amorphous Te₀.₅As₀.₃₅Ge₀.₁₅ by r2SCAN with HSE06's shift (remark: a learned potential made the glass) -> refractive index n at λ = 1550 nm 4.289
amorphous Zn₀.₄₂Ge₀.₂₉Ga₀.₁₆Hf₀.₁₃O₁.₅ by r2SCAN with HSE06's shift (remark: a learned potential made the glass) -> refractive index n at λ = 633 nm 1.925
amorphous Se₀.₅₃Sb₀.₃₄As₀.₁₃ by r2SCAN+rVV10 (remark: a learned potential made the glass) -> gravimetric density 5.137 g/cm^3, elastic modulus (E) 19.7 GPa, ⟨CN⟩ 2.55, mean bond distance 2.610 Å, energy of formation -0.133 eV per atom
amorphous Ge₀.₅Se₀.₃₃Si₀.₁₇ by r2SCAN+rVV10 (remark: a learned potential made the glass) -> gravimetric density 4.493 g/cm^3, elastic modulus (E) 52.3 GPa, ⟨CN⟩ 3.33, mean bond distance 2.429 Å, energy of formation -0.0385 eV per atom
amorphous antimony-selenium (60 at.% Sb and 40 at.% Se) by r2SCAN+rVV10 (remark: a learned potential made the glass) -> gravimetric density 5.696 g/cm^3, elastic modulus (E) 26.5 GPa, ⟨CN⟩ 2.75, mean bond distance 2.760 Å, energy of formation -0.0652 eV per atom
amorphous ZnO-SiO2 (30 mol% SiO2, balance ZnO) by r2SCAN meta-GGA (remark: a learned potential made the glass) -> low-frequency dielectric constant 9.97
amorphous Si57Ge43 oxide by r2SCAN+rVV10 (remark: a learned potential made the glass) -> gravimetric density 2.796 g/cm^3, elastic modulus (E) 56.1 GPa, ⟨CN_cation⟩ 4.01, mean bond distance 1.676 Å, energy of formation -2.43 eV per atom
amorphous Fe₀.₇₄P₀.₁₈B₀.₀₈ by r2SCAN meta-GGA (remark: a learned potential made the glass) -> gravimetric density 7.034 g/cm^3, ⟨CN⟩ 11.9, mean bond distance 2.514 Å, energy of formation -0.0987 eV per atom